Simulation summary

r²SCAN run on Pb₂BO₃Br (P321, #150) finished: m_h* (harmonic average over directions) = 1.105 m₀, modulus of rigidity (Hill average) = 15.16 GPa, E_VRH = 39.51 GPa, single-crystal elastic constant C11 = 72.20 GPa, single-crystal elastic constant C12 = 42.30 GPa
HISS run on Sr3As2 (Fdd2) (remark: doubtful) finished: m_h* (harmonic average over directions) = 1.955 m₀
r²SCAN run on Ba₃MoO₆ (C2/m, #12), +4.5% shear strain between [100] and [010] finished: m_h* (harmonic average over directions) = 1.882 m₀, E_strained − E_unstrained = 0.990 meV atom⁻¹, σ_shear = 0.481 GPa
rev-vdW-DF2 run on HfPtS₄ (P2/m, #10) finished: m_h* (harmonic average over directions) = 0.592 m₀
PBEsol run on TiRhCoGe (R3m, #160) (remark: doubtful: the gap is so narrow that the bands may be inverted) finished: m_h* (harmonic average over directions) = 0.455 m₀
PBEsol run on Ag₂ZnSiO₄ (Pc, #7), -1.6% biaxial strain in the (001) plane (remark: doubtful) finished: m_h* (harmonic average over directions) = 2.934 m₀
SG4 run on Li₁₀Zn₄O₉ (P4₂/nmc, #137), +0.5% biaxial strain in the (001) plane finished: m_h* (harmonic average over directions) = 1.706 m₀
mBEEF run on MgZnC2N4 (R-3m) finished: m_h* (harmonic average over directions) = 1.411 m₀
vdW-DF2 run on YSiO (R3̄m, #166) finished: m_h* (harmonic average over directions) = 0.752 m₀
TM run on LuInOSe₂ (P4/nmm, #129) (remark: doubtful) finished: m_h* (harmonic average over directions) = 0.932 m₀
SCAN run on YScAl₂N₄ (I4̄m2, #119) finished: m_h* (harmonic average over directions) = 0.446 m₀
LDA run on C₁₂H₁₀Cl₂HgN₂O₄ (P1̄, #2) (remark: doubtful) finished: m_h* (harmonic average over directions) = 2.784 m₀
GLLB-SC run on cubic Hf₃N₄ finished: m_h* (harmonic average over directions) = 0.558 m₀
r²SCAN run on Cs3K2AuP2 (R-3m) (remark: doubtful) finished: m_h* (harmonic average over directions) = 1.097 m₀
PBEsol run on BaSrZr2O6 (Amm2), +2% biaxial strain in the (100) plane, other dimensions held (remark: doubtful: the result may have an error that comes from the set-up or the analysis) finished: m_h* (harmonic average over directions) = 1.437 m₀
rMGGAC run on C₅FeS₅ (C2/c, #15) finished: m_h* (harmonic average over directions) = 2.277 m₀
r²SCAN run on Y₂SiCrO₈ (I4̄, #82) (remark: doubtful) finished: m_h* (harmonic average over directions) = 4.111 m₀
r²SCAN run on Cs2PbO2 (P-1) finished: m_h* (harmonic average over directions) = 2.252 m₀
LDA+U run on SrSnHf2O6 (R3) finished: m_h* (harmonic average over directions) = 1.196 m₀
rVV10 run on C14H14F2N2OZn (P-1) (remark: doubtful) finished: m_h* (harmonic average over directions) = 1.857 m₀
PBEsol run on Sr2SnS3 (C2/c) finished: m_h* (harmonic average over directions) = 0.910 m₀, energy per atom referenced to the Immm atomic arrangement = 0.216 meV atom⁻¹
r²SCAN run on Na₄LiI₅ (R3̄m, #166), -2% biaxial strain in the (11-20) plane finished: m_h* (harmonic average over directions) = 0.861 m₀, E_strained − E_unstrained = 2.832 meV atom⁻¹, average of the two in-plane principal stresses (tension taken as positive) = -0.740 GPa
AK13 run on tetragonal HfO₂ (remark: doubtful) finished: m_h* (harmonic average over directions) = 1.886 m₀
PBEsol run on Cs₂AuCuTe₂ (C2/m, #12) (remark: doubtful) finished: m_h* (harmonic average over directions) = 0.376 m₀
r²SCAN run on chalcopyrite MgSiP₂, -4.5% uniaxial strain along [110], other dimensions held finished: m_h* (harmonic average over directions) = 0.391 m₀, E_strained − E_unstrained = 18.84 meV atom⁻¹, σ (uniaxial, tension positive) = -6.539 GPa
r2SCAN+D4+SOC run on C₁₃H₁₀N₄Te₅ (C2, #5) finished: m_h* (harmonic average over directions) = 1.320 m₀
LDA run on C₃₀H₁₂O₄ (P1̄, #2), at 8 GPa finished: m_h* (harmonic average over directions) = 0.956 m₀
r²SCAN run on CuAl₂S₃I (Cm, #8) finished: m_h* (harmonic average over directions) = 1.420 m₀
rev-vdW-DF2 run on PdSiSe₃ (C2/m, #12), +2% uniaxial strain along [100] finished: m_h* (harmonic average over directions) = 1.363 m₀, E_strained − E_unstrained = 0.631 meV atom⁻¹, σ (uniaxial, tension positive) = 0.445 GPa
PBEsol run on Pb₃ZnSe₃Te (Pm, #6) finished: m_h* (harmonic average over directions) = 0.425 m₀
r²SCAN run on Mg₂Pb₅S₅Se₂ (R3m, #160) finished: m_h* (harmonic average over directions) = 0.198 m₀
HSE06+D3(BJ) run on C₄H₄GaI₃N₂ (P1̄, #2), +0.8% biaxial strain in the (001) plane (remark: doubtful) finished: m_h* (harmonic average over directions) = 1.986 m₀